{"formula": "bare W(110) vs. a-HfO2 (6.7 OH/nm²)", "case": "initial uptake of tetrakis(dimethylamido)hafnium after the inhibitor iodoethane (100 Pa; a layer with a one-molecule gap in each cell wherever it stays), precursor supplied at 10 Pa", "xc": "transition-state theory on rev-vdW-DF2//r²SCAN+rVV10 (no better than guessing on published processes)", "remark": "this method missed its lab check on sticking probabilities; first steps on ideal surfaces, not a film's selectivity; one patch of a glass that a learned potential made; this approach missed its lab check on selectivity; uptake on HfO2 may be too low; uptake on W(110) may be too high", "lg of the substrate-to-substrate uptake rate ratio, W(110) divided by HfO2, T = 150 °C": -9.6, "lg of the substrate-to-substrate uptake rate ratio, W(110) divided by HfO2, T = 250 °C": -9.8, "lg of the substrate-to-substrate uptake rate ratio, W(110) divided by HfO2, T = 350 °C": -9.8}